Relaxed structures from a DFT study of Ag on Si's site at the Lomer edge dislocation in Si (Fd-3m)

They can include metastable forms and reference structures, such as a clean host or a free molecule. Learned potentials proposed many of the starting structures, and made any amorphous part.

The defect in the dipole's cell (AgSi559, charge +1), relaxed in r2SCAN:
560
Lattice="19.118 -19.3038 -1.9265 19.1181 19.3038 1.9234 0 0 15.3992" pbc="T T T"
Si 29.319 -4.702 -0.098
Si 19.206 -17.249 0
Si 21.217 -15.866 -0.001
Si 17.402 -15.83 0.007
Si 15.895 -11.683 -0.002
Si 19.63 -11.737 -0.001
Si 23.464 -11.737 0
Si 12.127 -11.562 -0.001
Si 25.442 -10.379 0
Si 10.197 -10.293 0
Si 14.052 -10.294 0
Si 17.782 -10.319 -0.003
Si 21.551 -10.343 -0.002
Si 8.271 -6.472 0
Si 12.11 -6.472 -0.001
Si 15.82 -6.307 -0.002
Si 19.526 -6.189 -0.004
Si 23.398 -6.159 -0.007
Si 27.333 -6.065 -0.016
Si 31.3 -6.07 -0.012
Si 10.192 -5.234 0
Si 6.49 -5.02 0.001
Si 13.895 -5.018 -0.001
Si 17.575 -4.809 -0.003
Si 21.392 -4.8 -0.007
Si 25.283 -4.725 -0.027
Si 33.348 -4.729 -0.024
Si 9.001 -1.241 0
Si 11.38 -1.241 0
Si 5.418 -0.761 0.001
Si 14.963 -0.76 -0.002
Si 1.555 -0.704 0.002
Si 18.831 -0.703 -0.002
Si 22.703 -0.657 -0.007
Si 35.925 -0.659 -0.005
Si 26.589 -0.519 -0.041
Si 32.046 -0.52 -0.036
Si 29.318 -3.096 1.793
Si 18.846 -18.594 1.923
Si 17.589 -14.481 1.93
Si 21.396 -14.496 1.925
Si 19.535 -13.101 1.927
Si 23.394 -13.136 1.926
Si 15.825 -12.997 1.923
Si 10.192 -9.014 1.924
Si 14.048 -9.01 1.924
Si 17.782 -8.981 1.922
Si 21.552 -8.949 1.921
Si 25.441 -8.943 1.924
Si 29.314 -8.93 1.919
Si 8.262 -7.746 1.926
Si 12.126 -7.745 1.925
Si 15.894 -7.619 1.923
Si 19.627 -7.558 1.921
Si 23.469 -7.564 1.918
Si 27.367 -7.499 1.92
Si 10.19 -3.99 1.925
Si 6.583 -3.719 1.926
Si 13.797 -3.718 1.923
Si 17.38 -3.453 1.921
Si 21.212 -3.429 1.918
Si 25.164 -3.341 1.907
Si 33.467 -3.345 1.91
Si 8.503 -2.473 1.925
Si 11.878 -2.473 1.925
Si 4.987 -2.093 1.926
Si 15.396 -2.091 1.923
Si 19.197 -2.047 1.921
Si 23.059 -2.014 1.914
Si 35.571 -2.017 1.916
Si 27.047 -1.878 1.871
Si 31.586 -1.88 1.874
Si 7.94 1.899 1.926
Si 12.443 1.898 1.925
Si 3.943 2.024 1.926
Si 16.443 2.023 1.925
Si 20.302 2.053 1.924
Si 24.085 2.11 1.931
Si 34.547 2.112 1.932
Si 27.632 2.462 1.907
Si 31.005 2.462 1.908
Si 10.191 3.114 1.925
Si 6.045 3.346 1.925
Si 14.34 3.344 1.926
Si 18.29 3.435 1.926
Si 22.113 3.47 1.933
Si 25.713 3.712 1.923
Si 32.924 3.714 1.92
Si 29.319 3.982 1.919
Si 8.256 7.48 1.925
Si 12.133 7.478 1.926
Si 16.043 7.563 1.927
Si 19.878 7.563 1.926
Si 23.614 7.617 1.924
Si 27.38 7.741 1.923
Si 10.194 8.918 1.925
Si 14.065 8.922 1.928
Si 17.957 8.956 1.926
Si 21.727 8.982 1.926
Si 25.459 9.008 1.925
Si 23.683 12.994 1.925
Si 16.114 13.14 1.922
Si 19.981 13.11 1.926
Si 18.118 14.5 1.922
Si 21.931 14.491 1.924
Si 19.198 -17.253 3.849
Si 21.211 -15.869 3.848
Si 17.386 -15.845 3.848
Si 15.895 -11.683 3.848
Si 19.634 -11.732 3.848
Si 12.126 -11.563 3.849
Si 10.197 -10.293 3.85
Si 14.051 -10.295 3.849
Si 17.783 -10.318 3.847
Si 21.554 -10.338 3.847
Si 8.271 -6.471 3.85
Si 12.111 -6.471 3.849
Si 15.822 -6.306 3.847
Si 19.53 -6.188 3.845
Si 23.4 -6.161 3.844
Si 27.352 -6.032 3.831
Si 31.278 -6.034 3.833
Si 10.192 -5.234 3.85
Si 13.896 -5.018 3.848
Si 17.579 -4.809 3.846
Si 21.398 -4.8 3.844
Si 25.292 -4.732 3.838
Si 33.338 -4.735 3.841
Si 29.315 -4.572 3.793
Si 9 -1.241 3.85
Si 11.38 -1.241 3.85
Si 14.969 -0.761 3.848
Si 18.843 -0.707 3.847
Si 22.724 -0.669 3.843
Si 35.904 -0.671 3.846
Si 26.675 -0.556 3.829
Si 31.959 -0.558 3.832
Si 12.838 0.549 3.849
Si 16.783 0.67 3.849
Si 20.664 0.709 3.847
Si 24.539 0.764 3.843
Si 34.096 0.764 3.843
Si 28.128 1.239 3.84
Si 30.509 1.239 3.84
Si 25.613 5.013 3.847
Si 33.018 5.015 3.844
Si 29.316 5.226 3.845
Si 23.688 6.304 3.85
Si 27.398 6.467 3.848
Si 31.236 6.467 3.847
Si 17.957 10.349 3.849
Si 25.456 10.292 3.849
Si 16.041 11.736 3.847
Si 12.145 11.801 3.85
Si 22.122 15.847 3.85
Si 18.296 15.871 3.848
Si 20.31 17.255 3.848
Si 23.467 -11.732 3.85
Si 25.446 -10.369 3.851
Si 6.488 -5.02 3.851
Si 5.412 -0.762 3.851
Si 1.542 -0.708 3.851
Si 7.544 0.549 3.85
Si 3.603 0.671 3.85
Si 10.193 4.574 3.851
Si 6.17 4.743 3.851
Si 14.217 4.74 3.851
Si 18.11 4.805 3.851
Si 21.921 4.818 3.855
Si 8.231 6.036 3.851
Si 12.155 6.035 3.852
Si 16.111 6.165 3.853
Si 19.974 6.198 3.853
Si 21.726 10.319 3.85
Si 14.069 10.357 3.853
Si 19.882 11.741 3.85
Si 23.613 11.682 3.85
Si 18.846 -18.594 5.775
Si 17.589 -14.482 5.767
Si 21.395 -14.498 5.772
Si 19.535 -13.102 5.769
Si 23.392 -13.137 5.771
Si 15.825 -12.997 5.772
Si 10.192 -9.013 5.774
Si 14.049 -9.01 5.773
Si 17.783 -8.98 5.771
Si 21.555 -8.948 5.772
Si 25.452 -8.926 5.772
Si 29.314 -8.921 5.772
Si 8.262 -7.745 5.775
Si 12.126 -7.745 5.774
Si 15.895 -7.619 5.772
Si 19.629 -7.556 5.771
Si 23.472 -7.561 5.771
Si 27.381 -7.472 5.771
Si 10.19 -3.99 5.774
Si 6.582 -3.719 5.776
Si 13.798 -3.718 5.773
Si 17.382 -3.453 5.771
Si 21.216 -3.431 5.77
Si 25.169 -3.343 5.77
Si 33.461 -3.346 5.774
Si 29.317 -3.109 5.772
Si 8.503 -2.474 5.775
Si 11.878 -2.473 5.774
Si 4.985 -2.094 5.776
Si 15.398 -2.092 5.773
Si 19.201 -2.048 5.772
Si 23.064 -2.018 5.771
Si 35.566 -2.02 5.773
Si 27.063 -1.892 5.771
Si 31.57 -1.893 5.773
Si 7.938 1.898 5.775
Si 12.444 1.898 5.774
Si 3.938 2.022 5.775
Si 16.447 2.021 5.774
Si 20.309 2.049 5.772
Si 24.112 2.088 5.771
Si 34.519 2.09 5.773
Si 27.632 2.464 5.771
Si 31.005 2.464 5.772
Si 10.191 3.113 5.775
Si 6.043 3.345 5.775
Si 14.342 3.343 5.775
Si 18.295 3.433 5.775
Si 22.127 3.455 5.774
Si 25.715 3.714 5.773
Si 32.922 3.716 5.771
Si 29.319 3.984 5.772
Si 8.257 7.486 5.775
Si 12.132 7.485 5.775
Si 16.039 7.568 5.777
Si 19.875 7.567 5.774
Si 23.614 7.618 5.774
Si 27.382 7.74 5.772
Si 10.194 8.929 5.775
Si 14.061 8.931 5.779
Si 17.954 8.96 5.775
Si 21.726 8.982 5.776
Si 25.46 9.008 5.774
Si 23.68 12.996 5.774
Si 16.11 13.139 5.773
Si 19.976 13.111 5.774
Si 18.111 14.5 5.773
Si 21.927 14.491 5.774
Si 19.205 -17.25 7.698
Si 21.216 -15.867 7.696
Si 17.401 -15.831 7.689
Si 15.895 -11.683 7.697
Si 19.631 -11.736 7.695
Si 23.467 -11.733 7.693
Si 12.127 -11.562 7.697
Si 25.445 -10.37 7.692
Si 10.196 -10.294 7.699
Si 14.052 -10.294 7.697
Si 17.783 -10.319 7.695
Si 21.552 -10.341 7.695
Si 8.271 -6.471 7.699
Si 12.111 -6.471 7.699
Si 15.822 -6.306 7.697
Si 19.53 -6.188 7.696
Si 23.4 -6.161 7.698
Si 27.352 -6.032 7.711
Si 31.278 -6.034 7.713
Si 10.192 -5.235 7.699
Si 6.488 -5.02 7.7
Si 13.896 -5.018 7.698
Si 17.579 -4.809 7.697
Si 21.398 -4.8 7.697
Si 25.291 -4.732 7.703
Si 33.338 -4.735 7.706
Si 9 -1.241 7.699
Si 11.38 -1.241 7.699
Si 5.412 -0.762 7.7
Si 14.969 -0.761 7.697
Si 1.542 -0.708 7.701
Si 18.843 -0.707 7.697
Si 22.724 -0.669 7.697
Si 35.904 -0.671 7.7
Si 26.674 -0.556 7.712
Si 31.959 -0.558 7.715
Si 7.543 0.549 7.699
Si 12.838 0.548 7.699
Si 3.602 0.67 7.7
Si 16.783 0.67 7.698
Si 20.664 0.709 7.698
Si 24.539 0.764 7.701
Si 34.095 0.764 7.702
Si 28.127 1.239 7.703
Si 30.509 1.239 7.703
Si 10.193 4.575 7.699
Si 6.17 4.743 7.698
Si 14.216 4.741 7.699
Si 18.11 4.804 7.698
Si 21.92 4.819 7.691
Si 25.613 5.013 7.699
Si 33.018 5.015 7.697
Si 29.316 5.225 7.699
Si 8.231 6.038 7.698
Si 12.154 6.037 7.699
Si 16.112 6.164 7.699
Si 19.973 6.198 7.696
Si 23.688 6.304 7.699
Si 27.398 6.466 7.697
Si 31.235 6.467 7.697
Si 21.724 10.32 7.699
Si 25.455 10.293 7.697
Si 14.057 10.375 7.699
Si 17.954 10.351 7.7
Si 16.037 11.739 7.7
Si 19.879 11.743 7.7
Si 23.612 11.682 7.699
Si 12.128 11.831 7.7
Si 22.119 15.847 7.7
Si 18.292 15.869 7.7
Si 20.306 17.254 7.699
Si 29.315 -4.572 7.752
Si 18.859 -18.591 9.624
Si 17.588 -14.482 9.621
Si 21.397 -14.496 9.62
Si 19.535 -13.103 9.621
Si 23.394 -13.136 9.619
Si 15.826 -12.996 9.622
Si 10.192 -9.014 9.623
Si 14.048 -9.011 9.622
Si 17.782 -8.982 9.62
Si 21.551 -8.951 9.621
Si 25.44 -8.944 9.618
Si 29.313 -8.93 9.626
Si 8.262 -7.746 9.624
Si 12.126 -7.745 9.623
Si 15.894 -7.62 9.622
Si 19.626 -7.558 9.621
Si 23.468 -7.565 9.623
Si 27.365 -7.501 9.622
Si 10.19 -3.99 9.624
Si 6.583 -3.719 9.625
Si 13.797 -3.718 9.622
Si 17.379 -3.453 9.621
Si 21.212 -3.43 9.622
Si 25.164 -3.341 9.633
Si 33.466 -3.345 9.637
Si 8.503 -2.474 9.624
Si 11.878 -2.474 9.624
Si 4.987 -2.093 9.625
Si 15.396 -2.091 9.623
Si 19.197 -2.047 9.623
Si 23.059 -2.015 9.628
Si 35.571 -2.017 9.63
Si 7.94 1.898 9.623
Si 12.443 1.898 9.623
Si 3.943 2.024 9.623
Si 16.443 2.023 9.622
Si 20.302 2.053 9.62
Si 24.084 2.11 9.611
Si 34.546 2.111 9.613
Si 27.632 2.462 9.636
Si 31.004 2.462 9.636
Si 10.191 3.113 9.622
Si 6.045 3.346 9.623
Si 14.34 3.343 9.623
Si 18.291 3.434 9.623
Si 22.112 3.47 9.615
Si 25.713 3.712 9.624
Si 32.924 3.713 9.622
Si 29.319 3.982 9.625
Si 8.257 7.486 9.622
Si 12.131 7.485 9.623
Si 16.04 7.568 9.621
Si 19.877 7.563 9.622
Si 23.613 7.617 9.623
Si 27.38 7.741 9.621
Si 10.194 8.928 9.623
Si 14.061 8.932 9.62
Si 17.955 8.958 9.623
Si 21.726 8.982 9.624
Si 25.458 9.008 9.622
Si 23.68 12.995 9.624
Si 16.11 13.139 9.627
Si 19.976 13.11 9.625
Si 18.111 14.5 9.627
Si 21.927 14.491 9.625
Si 27.046 -1.877 9.67
Si 31.586 -1.88 9.673
Si 29.317 -3.096 9.752
Si 19.208 -17.247 11.548
Si 21.218 -15.865 11.547
Si 17.398 -15.834 11.547
Si 15.895 -11.683 11.547
Si 19.631 -11.737 11.546
Si 23.465 -11.738 11.545
Si 12.127 -11.562 11.548
Si 25.442 -10.379 11.544
Si 10.197 -10.294 11.549
Si 14.052 -10.294 11.548
Si 17.783 -10.318 11.546
Si 21.551 -10.343 11.546
Si 8.271 -6.472 11.549
Si 12.11 -6.472 11.548
Si 15.819 -6.307 11.546
Si 19.525 -6.19 11.545
Si 23.396 -6.161 11.548
Si 10.192 -5.235 11.549
Si 6.49 -5.02 11.55
Si 13.895 -5.018 11.547
Si 17.575 -4.809 11.547
Si 21.391 -4.801 11.548
Si 9.001 -1.241 11.549
Si 11.38 -1.241 11.549
Si 5.418 -0.761 11.549
Si 14.963 -0.76 11.546
Si 1.554 -0.705 11.549
Si 18.831 -0.704 11.545
Si 22.703 -0.657 11.547
Si 12.835 0.55 11.548
Si 7.547 0.55 11.549
Si 3.61 0.672 11.549
Si 16.776 0.672 11.547
Si 20.65 0.713 11.546
Si 24.502 0.797 11.532
Si 34.13 0.795 11.533
Si 10.193 4.574 11.547
Si 6.17 4.743 11.547
Si 14.216 4.741 11.547
Si 18.109 4.805 11.547
Si 21.92 4.818 11.546
Si 25.611 5.013 11.549
Si 33.019 5.015 11.547
Si 29.316 5.231 11.546
Si 8.231 6.036 11.546
Si 12.155 6.035 11.546
Si 16.111 6.165 11.546
Si 19.974 6.197 11.547
Si 23.687 6.304 11.549
Si 27.396 6.468 11.546
Si 31.238 6.469 11.546
Si 17.957 10.348 11.549
Si 21.725 10.318 11.549
Si 25.456 10.291 11.547
Si 14.068 10.358 11.547
Si 19.881 11.741 11.55
Si 23.613 11.681 11.548
Si 22.122 15.847 11.549
Si 27.33 -6.068 11.556
Si 31.298 -6.068 11.56
Si 25.281 -4.727 11.567
Si 29.313 -4.703 11.643
Si 33.347 -4.729 11.571
Si 35.924 -0.66 11.551
Si 26.586 -0.517 11.579
Si 32.044 -0.522 11.585
Si 28.123 1.215 11.554
Si 30.514 1.214 11.554
Si 16.041 11.735 11.552
Si 12.143 11.803 11.551
Si 18.295 15.87 11.552
Si 20.31 17.255 11.55
Si 18.86 -18.59 13.474
Si 17.588 -14.482 13.474
Si 21.397 -14.496 13.473
Si 19.535 -13.103 13.473
Si 23.394 -13.137 13.472
Si 15.826 -12.996 13.471
Si 10.192 -9.014 13.473
Si 14.048 -9.011 13.473
Si 17.781 -8.982 13.471
Si 21.549 -8.952 13.471
Si 25.434 -8.954 13.471
Si 29.314 -8.942 13.472
Si 8.262 -7.746 13.475
Si 12.126 -7.745 13.474
Si 15.893 -7.619 13.472
Si 19.626 -7.558 13.471
Si 23.466 -7.568 13.471
Si 27.357 -7.522 13.471
Si 10.191 -3.991 13.474
Si 6.589 -3.72 13.475
Si 13.792 -3.719 13.472
Si 17.364 -3.454 13.47
Si 21.177 -3.427 13.47
Si 25.111 -3.29 13.469
Si 33.519 -3.293 13.474
Ag 29.315 -2.941 13.472
Si 8.506 -2.474 13.474
Si 11.876 -2.473 13.474
Si 4.997 -2.092 13.475
Si 15.387 -2.09 13.472
Si 19.175 -2.046 13.472
Si 23.015 -2.02 13.47
Si 35.615 -2.023 13.473
Si 26.983 -1.865 13.467
Si 31.647 -1.868 13.476
Si 7.941 1.899 13.474
Si 12.442 1.898 13.473
Si 3.944 2.025 13.474
Si 16.442 2.023 13.473
Si 20.3 2.055 13.471
Si 24.087 2.108 13.471
Si 34.544 2.109 13.472
Si 27.638 2.465 13.471
Si 30.999 2.465 13.471
Si 10.191 3.114 13.473
Si 6.046 3.346 13.473
Si 14.339 3.344 13.473
Si 18.289 3.436 13.473
Si 22.115 3.468 13.474
Si 25.715 3.71 13.473
Si 32.922 3.712 13.47
Si 29.319 3.99 13.472
Si 8.256 7.479 13.472
Si 12.133 7.478 13.473
Si 16.043 7.563 13.472
Si 19.878 7.563 13.473
Si 23.613 7.617 13.473
Si 27.38 7.741 13.472
Si 10.194 8.917 13.473
Si 14.065 8.922 13.471
Si 17.957 8.956 13.474
Si 21.726 8.982 13.475
Si 25.459 9.008 13.473
Si 23.683 12.994 13.473
Si 16.113 13.139 13.477
Si 19.98 13.109 13.474
Si 18.118 14.5 13.478
Si 21.931 14.491 13.475
Si 7.547 0.551 15.4
Si 12.835 0.55 15.399
Si 3.61 0.673 15.4
Si 16.776 0.672 15.399
Si 20.651 0.713 15.398
Si 24.503 0.796 15.411
Si 34.131 0.796 15.412
Si 28.124 1.214 15.388
Si 30.515 1.214 15.389
Si 10.193 4.573 15.399
Si 6.17 4.742 15.399
Si 14.217 4.74 15.399
Si 18.109 4.805 15.399
Si 21.92 4.818 15.4
Si 25.612 5.012 15.396
Si 33.019 5.015 15.394
Si 29.316 5.231 15.397
Si 8.231 6.035 15.399
Si 12.156 6.033 15.399
Si 16.111 6.164 15.399
Si 19.974 6.197 15.4
Si 23.687 6.304 15.399
Si 27.396 6.468 15.398
Si 31.238 6.469 15.397
Si 14.075 10.347 15.399
Si 17.959 10.347 15.399
Si 21.726 10.318 15.399
Si 25.456 10.292 15.398
Si 16.043 11.732 15.399
Si 19.882 11.742 15.4
Si 23.613 11.682 15.399
Si 12.152 11.78 15.4
Si 22.138 15.847 15.399
Si 18.331 15.874 15.4
Si 20.333 17.256 15.399
